Computed values

* amorphous 1:3:2 indium-gallium-zinc oxide, O atom (bonded to 1 In, 1 Ga and 2 Zn at 1.90 to 2.15 Å), defect-free, quenched sample 6: LAK on r²SCAN geometries (remark: such values missed their lab check; a learned potential made the glass) nuclear quadrupole coupling constant C_Q of ¹⁷O 3.07 MHz
* Y-substituted m-phase Hf<sub>0.5</sub>Zr<sub>0.5</sub>O<sub>2</sub> (P21/c) with an Y cation fraction of 12.5% and a compensating O-vacancy fraction of 3.12%, clamped to the polar phase's (001) plane at -2% biaxial strain, in its own lowest orientation, one quasi-random Hf14Zr14Y4O62 cell: r2SCAN meta-GGA (remark: not checked against measurements) energy above the polar Pca2_1 film -13.1 meV per formula unit
* amorphous In-Ga-Zn oxide (In:Ga:Zn = 5:1:6), Zn atom (bonded to 4 O at 2.00 to 2.07 Å), defect-free, quenched sample 5: LAK on r²SCAN geometries (remark: such values missed their lab check; a learned potential made the glass) ⁶⁷Zn NQCC (C_Q) 32.5 MHz
* tetragonal strontium titanate (I4/mcm), pair made of an interstitial H atom and Mg replacing Ti, charge -1, Cs symmetry, local vibrational mode: the highest of 3, mainly a stretch of O-H: HSE06 at r²SCAN's lattice (remark: the perfect host has unstable modes in r2SCAN; rough, as the stretch pulls hard on its neighbours) harmonic vibrational frequency 3580 1/cm
* ordered In<sub>0.125</sub>Al<sub>0.875</sub>N (Cm), K replacing Al, an ordered alloy, on the 2a site with 4 N neighbours at a mean 1.91 Å: HSE06 hybrid DFT distance between K and its nearest neighbor N in the 0 charge state 2.38 Å, K displacement from the ideal lattice site, charge state 0 0.15 Å
* clean (0001) surface of the α polymorph of Al<sub>2</sub>O<sub>3</sub>, reaction BCl3 → BCl2* + Cl* (dissociative adsorption), 1.37 nm² cell: r²SCAN+rVV10 (remark: this method missed its lab check on barriers; the product has a lower form) activation energy of the reverse reaction 0.15 eV
* HfO<sub>2</sub> (polar orthorhombic Pca2₁) doped with Y on 12.5% of the cation sublattice and charge-balanced by vacancies on 3.12% of O sites, (001) film at +2% biaxial strain, one quasi-random Hf28Y4O62 cell, uniform polarization reversal with oxygen crossing the cation planes, through Pbcm: HSE06 on r²SCAN+rVV10 geometries calculated band gap (at the transition state) 4.82 eV
* gaseous ZnHPh, name: hydrido(phenyl)zinc: G0W0@ωB97X-D3(BJ)//ωB97X-D3(BJ) binding energy of occupied level 1, counted from the highest, with levels of like energy grouped 9.1 eV
* reaction of adsorbed NH<sub>3</sub> with adsorbed O to form adsorbed NH<sub>2</sub> and adsorbed OH on the Al-terminated (10-11) facet of Ni<sub>2</sub>Al<sub>3</sub>: harmonic transition-state theory on optB88-vdW//rev-vdW-DF2 (remark: the same calculation in rev-vdW-DF2 missed its lab check on barriers) log₁₀(k<sub>1</sub>/s⁻¹), forward step, per site with θ = 1 for each adsorbed reactant, T = 200 °C 8.9, log₁₀(k<sub>1</sub>/s⁻¹), forward step, per site with θ = 1 for each adsorbed reactant, T = 300 °C 9.4, log₁₀(k<sub>1</sub>/s⁻¹), forward step, per site with θ = 1 for each adsorbed reactant, T = 400 °C 9.8, log10 of the reverse rate coefficient in s⁻¹ per surface site at 300 °C, for unit coverages of the reacting species 8.6
* [Ce(SO<sub>3</sub>)(H<sub>2</sub>O)<sub>7</sub>]+ in water, square antiprismatic, doublet, ligand bound by 1 O; ligand, in any protonation state: sulfite: ωB97M-V/SMD//B3LYP-D4 with 12 explicit outer waters total IAO charge on the outer water molecules 0.14 e
* gallium nitride, pair made of an interstitial F atom and Mn replacing Ga, charge -1, spin 2, about Cs symmetry, nucleus: Ga with 4 N at 1.96 to 2.01 Å and 1 F at 2.04 Å, 3.15 Å from the atom with the most spin, mean of 2 alike: PBEsol on HSE06 geometries C<sub>Q</sub>(⁶⁹Ga) 6.61 MHz, site spin magnetisation (Voronoi-cell integration) 0.006 electrons
* a Si vacancy near the interface of SiO2 on Si(111), 8.0 Å into the Si from interface 1, at a site bonded to 4 Si: HSE06 hybrid DFT (remark: one site in one model; a metastable level; a nearby site is lower; a lower state of another sort isn't counted; this method missed its lab check) energy of the 0/-1 charge transition level above the valence-band maximum of silicon 0.87 eV, E<sub>c</sub> − E(0/-1), Si 0.25 eV, (0/-1) charge transition level above the VBM of amorphous SiO<sub>2</sub> 4.37 eV, E<sub>c</sub> − E(0/-1), amorphous SiO<sub>2</sub> 3.10 eV, energy of the -1/-2 charge transition level above the valence-band maximum of silicon 0.83 eV, E<sub>c</sub> − E(-1/-2), Si 0.30 eV
* a shorted capacitor of wurtzite Al0.86B0.14N (0001) between N-ended VN(111) electrodes, 8 cation planes thick, ordered alloy with zigzag chains of the rarer cation, rock-salt VN strained to fit the film, single domain: PBEsol on r²SCAN+rVV10 geometries (remark: the same calculation in r2SCAN+rVV10 missed its lab check; an electrode reconstructed; an interface reacted; sensitive to spin; includes any change in the interface's bonding) change in electron Schottky barrier height on polarization reversal (P away from minus toward the electrode) 0.19 eV
* clean (2×2)-reconstructed InAs(111)B surface, reaction InCl(g) → InCl* (adsorption of a growth species), 1.92 nm² cell: rev-vdW-DF2//r²SCAN+rVV10 (remark: not checked against measurements) adsorption energy E<sub>ad</sub> (more negative means stronger binding) -0.69 eV
* the gas-phase ligand exchange SiH(N(CH3)2)3 + Al(CH3)3 → SiH(CH3)(N(CH3)2)2 + Al(N(CH3)2)(CH3)2: r²SCAN-D4//ωB97X-D3(BJ) (remark: not checked against measurements) reaction enthalpy ΔH<sub>r</sub> (298 K) -30.5 kJ/mol
* the reaction Mo(PF3)6* → Mo(PF3)5* + PF3* on Si-terminated tetragonal MoSi2(112) precovered with 3.6 I per nm², 1.65 nm² cell: r²SCAN+rVV10//rev-vdW-DF2 (remark: the same calculation in rev-vdW-DF2 missed its lab check on clean surfaces' barriers; the surface itself rearranges; only an estimate, as no saddle converged) forward barrier E<sub>a</sub>,fwd, referenced to the adsorbed reactant 2.94 eV, E<sub>a</sub>,app (from the gas-phase reactant) 2.20 eV, transition-state energy relative to that on the clean surface, both referenced to the gas phase 1.37 eV
* adsorbed AlF on the (100) surface of rhodium, 1.16 nm² cell: rev-vdW-DF2 (remark: not checked against measurements) average adsorption energy per adsorbate at a coverage of 0.9 nm⁻² (negative if bound) -3.61 eV, average adsorption energy per adsorbate at a coverage of 3.4 nm⁻² (negative if bound) -3.88 eV, average adsorption energy per adsorbate at a coverage of 6.9 nm⁻² (negative if bound) -3.88 eV, average adsorption energy per adsorbate at a coverage of 8.6 nm⁻² (negative if bound) -3.86 eV, average adsorption energy per adsorbate at a coverage of 10.3 nm⁻² (negative if bound) -3.83 eV, average adsorption energy per adsorbate at a coverage of 11.2 nm⁻² (negative if bound) -3.76 eV
* gas-phase abstraction Ru(acac)2(CO)2 + OH → Ru(CH3C(O)CHC(CH2)O)(acac)(CO)2 + H2O, acac: acetylacetonate: PW6B95-D3(BJ)//ωB97X-D3(BJ) (remark: the same calculation in ωB97M-V missed its lab check on transition metals' reaction enthalpies) reaction enthalpy ΔH<sub>r</sub> (298 K) -98.3 kJ/mol
* amorphous indium gallium oxide with an atomic In:Ga ratio of 1:1, Ga atom (bonded to 4 O; 3.56 Å from the defect) at an O vacancy (charge +2; the missing O was bonded to 4 In; nearest metals In at 2.1 Å, In at 2.2 Å, In at 2.2 Å, In at 2.2 Å and Ga at 3.4 Å): HSE06 on r²SCAN geometries (remark: such values missed their lab check; a learned potential made the glass) quadrupole interaction constant C_Q of the ⁷¹Ga nucleus 30.6 MHz
* c-boron nitride, pair made of C replacing B and C replacing B, in its lowest form at each charge: DD-r²SCAN (remark: not checked against measurements) lowest principal value of the force dipole tensor at defect charge q = +1, Fermi level at the top of the valence band (positive when it dilates the crystal) -8.2 eV, median eigenvalue of P<sub>ij</sub> for q = +1 and E<sub>F</sub> = E<sub>v</sub> (positive = lattice expansion) -7.9 eV, highest elastic dipole principal value for the defect with charge +1, Fermi level at the top of the valence band (expansion positive) 15.1 eV
* amorphous SiO2 with 4.1 F per nm², etch step (*O)SiF3 + H(g) → *OH + SiF3(g) (H• breaking the last Si-O back bond, from the O side; once the site has reacted with 2 HF), at a site where one Si atom starts bonded to F at 1.56, F at 1.57, F at 1.57, O at 1.60 Å, 1.45 nm² cell: HSE06-D3(BJ)//r²SCAN+rVV10 (remark: not checked against measurements; one patch of a glass that a learned potential made; one site of one small amorphous model; the surface is metastable, as it has a lower form) initial-state adsorption energy E<sub>ads</sub> (negative values indicate binding) -0.05 eV, energy change of reaction, separated reactants to products after desorption 0.98 eV
* single H adatom supported on a MoTe<sub>2</sub> monolayer sheet: rev-vdW-DF2 (remark: not checked against measurements; the program warned about an electronic state) adatom adsorption energy E<sub>ads</sub> (gas-phase atom as zero, negative if bound) -1.622 eV
* bare TiN(100), reaction SiHCl3 → SiHCl2* + Cl* (dissociative adsorption), 1.16 nm² cell: rev-vdW-DF2//r²SCAN+rVV10 (remark: not checked against measurements) binding energy before reaction (negative if bound) -1.67 eV, reaction energy from separated reactants to product -1.53 eV, E(product, best site found) − E(separated reactants) -2.17 eV
* niobium carbide (Fm-3m), in tension along [111], other stresses relaxed: r2SCAN meta-GGA (remark: past the first instability in r2SCAN) lowest vibrational frequency of a small supercell strained 12.5% in tension (rigid translations removed, imaginary shown as negative) -1.29 THz, lowest vibrational frequency of a small supercell strained 15% in tension (rigid translations removed, imaginary shown as negative) -2.34 THz, lowest vibrational frequency of a small supercell strained 17.5% in tension (rigid translations removed, imaginary shown as negative) -3.06 THz, lowest vibrational frequency of a small supercell strained 27.5% in tension (rigid translations removed, imaginary shown as negative) -5.82 THz
* CH3 adsorbed on Al-terminated γ-TiAl(110) precovered with 7.3 I per nm², 1.37 nm² cell: rev-vdW-DF2 (remark: this method missed its lab check on clean surfaces; the surface itself rearranges; the layer rearranges into a lower form than its reference; the layer has a lower arrangement that the search missed; the search may have missed a lower arrangement of the layer; may include a further rebuilding of the surface) E<sub>ad</sub> (negative = bound) -1.47 eV
* sinoite (disilicon dinitride oxide), pair made of an O antisite on the N site and Al replacing Si, in its lowest form at each charge: HSEsol (remark: the supercell may bias an open shell's anisotropy; not checked against measurements) lowest principal value of the force dipole tensor at defect charge q = +1, Fermi level at the top of the valence band (positive when it dilates the crystal) -1.5 eV, median eigenvalue of P<sub>ij</sub> for q = +1 and E<sub>F</sub> = E<sub>v</sub> (positive = lattice expansion) 0.9 eV, highest elastic dipole principal value for the defect with charge +1, Fermi level at the top of the valence band (expansion positive) 3.7 eV
* zirconium silicate (I4<sub>1</sub>/amd), pair made of Al replacing Si and Al replacing Si, charge -1, spin 1/2, about Cs symmetry, nucleus: O with 1 Al at 1.81 Å and 2 Zr at 2.22 to 2.34 Å, with the most spin: HSE06 hybrid DFT (remark: this charge is never the stable one) isotropic hyperfine parameter a for ¹⁷O -46.2 MHz, anisotropic part b of the ¹⁷O hyperfine interaction (A∥ = a<sub>iso</sub> + 2b) -123 MHz, C<sub>Q</sub>(¹⁷O) -14.2 MHz, asymmetry parameter of the electric-field-gradient (EFG) tensor 0.16, site spin magnetisation (Voronoi-cell integration) 0.828 electrons, s-orbital spin population in the atom's PAW sphere 0.012 electrons
* single oxygen vacancy with an added SH unit near the amorphous SiO<sub>2</sub>/amorphous InGaZnO<sub>4</sub> heterointerface, 0.8 Å into the amorphous InGaZnO4 from interface 1: HISS (remark: one site in one model; a metastable level in HSE06; the glass itself may hold the carrier; the passivant doesn't stay bonded at the defect; includes a wider rearrangement of the stack; an unsure charge correction; the same calculation in HSE06 missed its lab check) (+5/+4) charge transition level above the VBM of amorphous InGaZnO<sub>4</sub> 3.33 eV, (+3/+2) charge transition level above the VBM of amorphous InGaZnO<sub>4</sub> 2.72 eV
* Zn interstitial near the amorphous HfO<sub>2</sub>/amorphous InGaZn<sub>4</sub>O<sub>7</sub> interface, 1.0 Å into the amorphous InGaZn4O7 from interface 2, bonded to 4 O at charge +2, Fermi level at the VBM of amorphous InGaZn4O7, against hcp Zn: HSE06 hybrid DFT (remark: one site in one model; includes a wider rearrangement of the stack; the defect moves or rebonds away from this site; not converged with the cell's size; a hybrid's energy for a metal is a doubtful reference; not checked against measurements) E<sub>f</sub> (q = +2) -6.17 eV
* SiF<sub>4</sub> surface species on a Mo<sub>5</sub>Si<sub>3</sub>(110) slab with silicon termination: r²SCAN+rVV10//rev-vdW-DF2 (remark: the same calculation in rev-vdW-DF2 missed its lab check) E<sub>ad</sub> (negative = bound) -0.28 eV, reaction energy to form it from the gases HF, SiH<sub>4</sub> and H<sub>2</sub> -5.81 eV
* molybdenum mononitride (Pnma), diffusion of interstitial Cl, at rest Cl takes a site of N and pushes that atom out, in the fastest direction, along [010], under 1 bar each of HCl and H2, as if the solution stayed dilute and no compound formed: RPBE + harmonic transition-state theory on rescaled r²SCAN geometries and vibrations (remark: not checked against measurements; the defect's cell may have distorted, which slightly raises its energy; the small cell strains the interstitial, raising its energy; the small cell strains the saddle, raising its energy; an unconverged hop may be higher; a lower path may have been missed) log10 permeability in atoms/(m·s) at 100 °C -138.6, log10 permeability in atoms/(m·s) at 400 °C -69.4, log10 permeability in atoms/(m·s) at 800 °C -37.2
* neutral Ge–Si bond hydrolysis in GeH<sub>2</sub>(SiH<sub>3</sub>)–SiH<sub>3</sub> (SiGe cluster model) in water, 6 further explicit waters, in pure water, direct path with no adduct: ωB97M-V/SMD//B3LYP-D4 (remark: this method missed its lab check) Gibbs free energy of association of the separated reactants into the reactant complex at 25 °C 19.1 kJ/mol, relative Gibbs energy ΔG of the intermediate (bond cleaved, incoming group bound to the central atom, 25 °C, separated reactants as zero) 188.1 kJ/mol, relative Gibbs energy of the post-reaction complex (25 °C, separated reactants as zero) 27.9 kJ/mol